Computed values

Al6Re (Cmcm), stoichiometric crystal by PBEsol + transition-state theory with r²SCAN vibrations (remark: the same calculation in r2SCAN missed its lab check on diffusion in compounds; a lower path may exist) → -d ln D/d(1/kBT) at 300 °C, D being the net-transport (not tracer) diffusivity of Re along a 3.80 eV, log10 of the mass-transport (non-tracer) diffusion coefficient of Re along the a axis in cm²/s at 100 °C -50.1, log10 of the mass-transport (non-tracer) diffusion coefficient of Re along the a axis in cm²/s at 300 °C -32.2, log10 of the mass-transport (non-tracer) diffusion coefficient of Re along the a axis in cm²/s at 400 °C -27.3